When L21 Cu₂InSc is calculated with r²SCAN + Boltzmann transport (remark: this method missed its lab check), the resistivity due to electron-phonon scattering at 295 K is 14.0 micro-ohm cm, the resistivity due to electron-phonon scattering at 373 K is 17.8 micro-ohm cm and the resistivity due to electron-phonon scattering at 673 K is 31.8 micro-ohm cm.
When D022 Ga₃Ta is calculated with RPBE + Boltzmann transport with electron-phonon scattering (remark: the same calculation in r2SCAN missed its lab check), the phonon-limited electrical resistivity along a at 295 K is 32.5 micro-ohm cm, the phonon-limited electrical resistivity along c at 295 K is 36.7 micro-ohm cm, the phonon-limited resistivity 3/Tr(σ) at 295 K is 33.8 micro-ohm cm and the electron mean free path at 295 K, ρλ/ρ_ph is 10.0 nm.
When CuNi₂Ti in Pmmn (with b the longer of the a and b axes) is calculated with r²SCAN + Boltzmann transport (remark: this method missed its lab check), the phonon-limited electrical resistivity along a at 295 K is 10.3 micro-ohm cm, the ρ_b(295 K), phonon-limited is 12.4 micro-ohm cm, the phonon-limited electrical resistivity along c at 295 K is 27.8 micro-ohm cm and the average electrical resistivity over crystal directions at 295 K, phonon scattering only is 14.0 micro-ohm cm.
We ran PBEsol + Boltzmann transport on Pd2Be in I4/mmm (remark: the same calculation in r2SCAN missed its lab check) and found that its phonon-limited electrical resistivity along a at 295 K is 2.99 micro-ohm cm, its phonon-limited electrical resistivity along c at 295 K is 5.23 micro-ohm cm and its average electrical resistivity over crystal directions at 295 K, phonon scattering only is 3.49 micro-ohm cm.
When CsCl-type LiTl is calculated with PBEsol + Boltzmann transport with electron-phonon scattering (remark: the same calculation in r2SCAN missed its lab check; the phonons aren't converged), the resistivity due to electron-phonon scattering at 295 K is 10.4 micro-ohm cm and the electron mean free path at 295 K, ρλ/ρ_ph is 8.20 nm.
When Ni₂ScSi₂ in I4/mmm is calculated with r²SCAN + Boltzmann transport (remark: this method missed its lab check), the phonon-limited electrical resistivity along a at 295 K is 20.8 micro-ohm cm, the phonon-limited electrical resistivity along c at 295 K is 10.8 micro-ohm cm and the average electrical resistivity over crystal directions at 295 K, phonon scattering only is 15.9 micro-ohm cm.
When Cu3Au-type Cu₃Pt is calculated with PBEsol + Boltzmann transport (remark: the same calculation in r2SCAN missed its lab check), the resistivity due to electron-phonon scattering at 295 K is 3.33 micro-ohm cm, the resistivity due to electron-phonon scattering at 373 K is 4.25 micro-ohm cm and the resistivity due to electron-phonon scattering at 673 K is 7.63 micro-ohm cm.
We ran r²SCAN + Boltzmann transport with electron-phonon scattering on NaHg2 in P6/mmm (remark: this method missed its lab check; the lattice has imaginary phonons at 295 K in one or more functionals) and found that its phonon-limited electrical resistivity along a at 295 K is 24.2 micro-ohm cm, its phonon-limited electrical resistivity along c at 295 K is 19.8 micro-ohm cm, its phonon-limited resistivity 3/Tr(σ) at 295 K is 22.6 micro-ohm cm and its electron mean free path at 295 K, ρλ/ρ_ph is 6.00 nm.
We ran RPBE + Boltzmann transport on CuPt₇ in Fm3̄m (remark: the same calculation in r2SCAN missed its lab check) and found that its resistivity due to electron-phonon scattering at 295 K is 10.2 micro-ohm cm, its resistivity due to electron-phonon scattering at 373 K is 12.9 micro-ohm cm and its resistivity due to electron-phonon scattering at 673 K is 22.3 micro-ohm cm.
We ran r²SCAN + Boltzmann transport with electron-phonon scattering on CGaV₂ MAX phase (remark: this method missed its lab check) and found that its phonon-limited electrical resistivity along a at 295 K is 17.5 micro-ohm cm, its phonon-limited electrical resistivity along c at 295 K is 42.2 micro-ohm cm, its phonon-limited resistivity 3/Tr(σ) at 295 K is 21.7 micro-ohm cm and its electron mean free path at 295 K, ρλ/ρ_ph is 5.28 nm.
When cubic Laves phase Al₂Y is calculated with RPBE + Boltzmann transport (remark: the same calculation in r2SCAN missed its lab check), the resistivity due to electron-phonon scattering at 295 K is 31.3 micro-ohm cm, the resistivity due to electron-phonon scattering at 373 K is 40.0 micro-ohm cm and the resistivity due to electron-phonon scattering at 673 K is 67.5 micro-ohm cm.
We ran PBEsol + Boltzmann transport with electron-phonon scattering on OsZr in Pm3̄m (remark: the same calculation in r2SCAN missed its lab check) and found that its resistivity due to electron-phonon scattering at 295 K is 3.95 micro-ohm cm and its electron mean free path at 295 K, ρλ/ρ_ph is 42.4 nm.
When L12 Tl₃Y is calculated with RPBE + Boltzmann transport with electron-phonon scattering (remark: the same calculation in r2SCAN missed its lab check), the resistivity due to electron-phonon scattering at 295 K is 21.4 micro-ohm cm and the electron mean free path at 295 K, ρλ/ρ_ph is 5.62 nm.
We ran r²SCAN + SOC + Boltzmann transport on B20 AlPd (remark: the same calculation in r2SCAN missed its lab check) and found that its resistivity due to electron-phonon scattering at 295 K is 13.4 micro-ohm cm, its resistivity due to electron-phonon scattering at 373 K is 17.5 micro-ohm cm and its resistivity due to electron-phonon scattering at 673 K is 32.3 micro-ohm cm.
We ran PBEsol + Boltzmann transport with electron-phonon scattering on dicalcium nitride (Ca₂N) in R3̄m (remark: the same calculation in r2SCAN missed its lab check; without dispersion, so weakly bound layers or chains may lie too far apart) and found that its phonon-limited electrical resistivity along a at 295 K is 7.46 micro-ohm cm, its phonon-limited electrical resistivity along c at 295 K is 118 micro-ohm cm, its phonon-limited resistivity 3/Tr(σ) at 295 K is 10.8 micro-ohm cm and its electron mean free path at 295 K, ρλ/ρ_ph is 26.6 nm.
We ran PBEsol + Boltzmann transport on ε-Au₃In (with b the longer of the a and b axes) (remark: the same calculation in r2SCAN missed its lab check) and found that its phonon-limited electrical resistivity along a at 295 K is 7.38 micro-ohm cm, its ρ_b(295 K), phonon-limited is 10.2 micro-ohm cm, its phonon-limited electrical resistivity along c at 295 K is 10.6 micro-ohm cm and its average electrical resistivity over crystal directions at 295 K, phonon scattering only is 9.15 micro-ohm cm.
When L12 Ga₃Lu is calculated with PBEsol + Boltzmann transport with electron-phonon scattering (remark: the same calculation in r2SCAN missed its lab check), the resistivity due to electron-phonon scattering at 295 K is 11.7 micro-ohm cm and the electron mean free path at 295 K, ρλ/ρ_ph is 7.76 nm.
We ran PBEsol + Boltzmann transport with electron-phonon scattering on Li₃Tl in Fm3̄m (remark: the same calculation in r2SCAN missed its lab check) and found that its resistivity due to electron-phonon scattering at 295 K is 14.7 micro-ohm cm and its electron mean free path at 295 K, ρλ/ρ_ph is 6.92 nm.
We ran r²SCAN + Boltzmann transport on C40 tantalum disilicide (remark: this method missed its lab check) and found that its phonon-limited electrical resistivity along a at 295 K is 37.4 micro-ohm cm, its phonon-limited electrical resistivity along c at 295 K is 20.5 micro-ohm cm and its average electrical resistivity over crystal directions at 295 K, phonon scattering only is 29.4 micro-ohm cm.
When L12 TaRh3 in Pm-3m is calculated with r²SCAN + SOC + Boltzmann transport (remark: the same calculation in r2SCAN missed its lab check), the resistivity due to electron-phonon scattering at 295 K is 8.58 micro-ohm cm, the resistivity due to electron-phonon scattering at 373 K is 11.1 micro-ohm cm and the resistivity due to electron-phonon scattering at 673 K is 20.8 micro-ohm cm.
We ran r²SCAN + SOC + Boltzmann transport on tungsten aluminum boride (WAlB) in Cmcm (remark: the same calculation in r2SCAN missed its lab check) and found that its phonon-limited electrical resistivity along a at 295 K is 14.0 micro-ohm cm, its ρ_b(295 K), phonon-limited is 67.7 micro-ohm cm, its phonon-limited electrical resistivity along c at 295 K is 24.5 micro-ohm cm and its average electrical resistivity over crystal directions at 295 K, phonon scattering only is 23.6 micro-ohm cm.
When cubic ReO3 in Pm-3m is calculated with RPBE + Boltzmann transport with electron-phonon scattering (remark: the same calculation in r2SCAN missed its lab check), the resistivity due to electron-phonon scattering at 295 K is 6.16 micro-ohm cm and the electron mean free path at 295 K, ρλ/ρ_ph is 21.5 nm.
When LiMgPdSn in F4̄3m is calculated with PBEsol + Boltzmann transport with electron-phonon scattering (remark: the same calculation in r2SCAN missed its lab check), the resistivity due to electron-phonon scattering at 295 K is 7.96 micro-ohm cm and the electron mean free path at 295 K, ρλ/ρ_ph is 14.9 nm.
When AuGaHf in P6̄m2 is calculated with r²SCAN + Boltzmann transport with electron-phonon scattering (remark: this method missed its lab check), the phonon-limited electrical resistivity along a at 295 K is 44.5 micro-ohm cm, the phonon-limited electrical resistivity along c at 295 K is 86.7 micro-ohm cm, the phonon-limited resistivity 3/Tr(σ) at 295 K is 53.1 micro-ohm cm and the electron mean free path at 295 K, ρλ/ρ_ph is 7.27 nm.